Computed values

HgMgS2 (P3m1, no. 156) by PBEsol => theoretical band-gap energy 0.74 eV
La2B4O8BrCl (P1, no. 1) by PBEsol => theoretical band-gap energy 4.17 eV
zinc-blende TiC (F-43m), (110) surface, 6.7 Å film by PBE => theoretical band-gap energy 0.35 eV
YAg2(1 0 0) surface (I4/mmm, no. 139), 9.1 Å thick by PBE+SOC => theoretical band-gap energy 0.00 eV